Simulation summary

Q: What does PBE give for the (001) surface of ZnAs (Pbca) (11.5 Å film)?
A: The average nearest-neighbor distance is 2.450 Å, the slab thickness d between the centres of the outermost atoms is 9.502 Å and the smallest interatomic separation is 2.407 Å.

Q: What does PBEsol give for the (11-20) surface of InAlPSb (P3m1) (8.5 Å film)?
A: The average nearest-neighbor distance is 2.463 Å, the slab thickness d between the centres of the outermost atoms is 7.214 Å and the smallest interatomic separation is 2.310 Å.

Q: What does r2SCAN give for the (111) face of cesium tin(IV) iodide double perovskite (20.0 Å film)?
A: The average nearest-neighbor distance is 3.157 Å, the slab thickness d between the centres of the outermost atoms is 17.01 Å and the smallest interatomic separation is 2.874 Å.

Task: estimate the PBEsol result for the (11-20) face of AlInNSb (P3m1, trigonal) (5.8 Å film).
Answer: average nearest-neighbor distance 2.103 Å, slab thickness d between the centres of the outermost atoms 4.963 Å and smallest interatomic separation 1.799 Å